Simulation summary

methylated a-SiO2 slab modeling SiOCH, bearing 2.8 Si-CH3 groups and 1.4 OH groups per nm², reaction O-H* + BCl3 → O-BCl2* + HCl, cell footprint 1.45 nm², gas pressure set to 10 Pa / transition-state theory on rev-vdW-DF2//r2SCAN+rVV10 (remark: this method missed its lab check on sticking probabilities; one patch of a glass that a learned potential made; the slab may have a lower form) / log10 of the net rate per site in s⁻¹ at 150 °C, ignoring competing reactions: -1.6 / log10 of the net rate per site in s⁻¹ at 250 °C, ignoring competing reactions: -1.3 / log10 of the net rate per site in s⁻¹ at 350 °C, ignoring competing reactions: -1.0 / log10 of the net rate per site in s⁻¹ at 450 °C, ignoring competing reactions: -0.8